Computed values

Crystal	Space group	Functional	Result
LiFeAlH₆	P6₃	r²SCAN	calculated band gap 1.77 eV
Y₂ZrSe₅	Pnma	r²SCAN	electron density of states mass 0.95 m_e; effective density of conduction states at 300 K 2.3e+19 per cm³; distance to the next conduction band 0.17 eV; hole mass 0.62 m_e; hole density of states mass 0.60 m_e; effective density of valence states at 300 K 1.2e+19 per cm³
C₁₅H₁₀Cl₂O	P-1	HSE06	calculated least direct gap 2.97 eV; calculated band gap with spin-orbit coupling 2.95 eV
YNiRhIn	F-43m	r²SCAN	states at the Fermi level 0.82 per eV per atom
Mg₃MnTa₃N₈	R-3m	r²SCAN	largest spin moment within a sphere 2.57 μB
TlVSbCl₆	P312	r2SCAN+U+rVV10	electron density of states mass 2.5 m_e; effective density of conduction states at 300 K 9.9e+19 per cm³; distance to the next conduction band of its spin 0.00 eV; hole mass 18 m_e; hole density of states mass 12 m_e; effective density of valence states at 300 K 1.1e+21 per cm³
Pt3Sb	Cmmm	r²SCAN	nearest neighbours (Pt–Pt) 2.73 Å; nearest neighbours (Pt–Sb) 2.73 Å
FeZrF6	P-1	r2SCAN+U	elastic constant (C45) -0.4 GPa; elastic constant (C46) 4.2 GPa; elastic constant (C56) 11.6 GPa
La₂CuInSe₄	Cmcm	r2SCAN+rVV10	electrons per atom (filled shells, La 5d) 1.8; electrons per atom (filled shells, La 4f) 0.2; band centre from the valence band top (filled shells, La 4f) -1.71 eV; electrons per atom (filled shells, Cu 3d) 9.7; band centre from the valence band top (filled shells, Cu 3d) -1.89 eV; electrons per atom (filled shells, In 5s) 1.9
Eu₃TiO₆	Cmc2₁	r²SCAN	calculated whole band gap of the insulating spin 4.49 eV
Co₇Ni	Fm-3m	r²SCAN	interband ε2 (3 eV) 19; interband ε2 (5 eV) 3.9
Pd₆PtSi	R-3	r²SCAN	shear modulus 33.1 GPa; Young's modulus 93.2 GPa; Poisson ratio 0.41; density 11.8 g/cm³; hydrostatic bulk modulus 172 GPa; universal anisotropy index 0.98
Ba₆Sr₂Ca	P2₁/m	r²SCAN	nearest neighbours (Ba–Ba) 4.34 Å; nearest neighbours (Sr–Ca) 4.34 Å; nearest neighbours (Ba–Ca) 4.36 Å; nearest neighbours (Ba–Sr) 4.38 Å
Ca₂Au₂Bi	Cmmm	r2SCAN+rVV10	mean interband ε2 from 800 to 2500 nm 12
RbAg₂SbSe₄	I-42m	r2SCAN + spin-orbit coupling	valence spin splitting 0.00 meV; valence spin splitting coefficient α 0.10 eV Å; conduction spin splitting 0.00 meV
Ag₂AuTe₂	C2/m	r2SCAN+rVV10	interband ε2 (0.5 eV) 1.2; interband ε2 (0.75 eV) 6.1; interband ε2 (1 eV) 16; interband ε2 (1.25 eV) 24; interband ε2 (1.5 eV) 14; interband ε2 (2 eV) 9.7